CdIn30TcSe40S8 (P1) was studied in r2SCAN+rVV10, where its volume equals 25.0 A^3/atom.
Rb2HgH4 (Fddd) was studied in r2SCAN, where its magnetic moment per atom equals 0.00 μB/atom.
Pd2Pt2Cu5Au11 (P4/mmm) was studied in r2SCAN, where its volume equals 15.5 A^3/atom.
Within r2SCAN+rVV10, SmAgTe2 (P21/c) is found to have a volume of 28.4 A^3/atom.
Ca7Ge2S6 (R-3m) was studied in r2SCAN, where its volume equals 23.3 A^3/atom.
the (110) ordered LaGa0.125Al0.875O3 surface (Pm-3m) was studied in r2SCAN, where its surface energy γ equals 1.96 J m⁻².
Within r2SCAN, CuZr16CN14 (P3m1) (no spin) is found to have a crystal density of 7.20 g/cc, a cohesive energy of the solid of 7.00 eV atom⁻¹ and a total density of states (TDOS) at EF of 0.263 per eV per atom.
The (001) surface of BaRuIrAs2 (I-4m2) (sites: 1) was studied in RPA, on RPBE's structures, where its RPA adsorption energy of CO equals -0.27 eV.
Within r2SCAN+U, Mg2Ni2Ta2O9 (Pbcn) is found to have a largest atomic magnetic moment of 1.69 Bohr magnetons and an energy of the lowest non-ferromagnetic order relative to the ferromagnetic state of -2 meV per magnetic atom.
LaMgAlSiN4 (I-4) was studied in r2SCAN+U, at the ground state's structure, where its estimated EC − E_5d(Ce³⁺) equals 0.41 eV.
the (100) ordered Mg0.2Cd0.2Zn0.6O surface (P2_1/c) was studied in r2SCAN, where its surface energy γ equals 0.78 J m⁻².
Within r2SCAN, Pt5Ag (Pmmn) is found to have a formation energy per atom of 0.01 eV atom⁻¹.
SrPr11MgBr35 (Pm) was studied in HSE06 (remark: 4f levels left out), where its calculated energy band gap equals 2.20 eV.
Within r2SCAN+U, Cr3Sb5O16 (Cc) is found to have a volume of 11.3 A^3/atom.
Within r2SCAN+D4, HAsO3 (C2/c) is found to have a crystal density of 4.40 g/cc and a formation energy with respect to competing phases of 33 meV/atom.
Within HSE06, BaTiO3 (R-3) is found to have a magnetic moment per atom of 0.00 μB/atom.
Within the study of adsorption in HSE06+D4 (starting from r2SCAN's structures), the (102) BeZnSi2As4 surface (C2) is found to have a HSE06-D4 adsorption energy of CO of -0.96 eV.
Within r2SCAN, Ni3In6Te (Fmm2) is found to have a formation energy per atom of -0.14 eV atom⁻¹.
Ba4Cu3Si (Amm2) was studied in r2SCAN, where its formation energy per atom equals -0.11 eV atom⁻¹.
LiSr3AlAs2Se2 (P2/m) was studied in an optimally tuned hybrid (PBE-based), where its tuned SR EXX fraction equals 30.2 % and its ⟨r²⟩ − ⟨r⟩² of the Wannier function used for tuning equals 3.23 Å².
Sr4AgO4(O2) (C2/c) was studied in r2SCAN, where its shear modulus G equals 38 GPa and its E equals 97 GPa.
Within r2SCAN, the (013) surface of FeIrSi (Pnma) is found to have a vacuum work function of 4.77 eV.
Within r2SCAN, the (10-10) surface of ZnAl6SiP8 (P3m1) is found to have a surface energy γ of 0.93 J m⁻².
AgBe2GaTe4 (I-42m) was studied in HSE06+D3, where its volume equals 25.0 A^3/atom.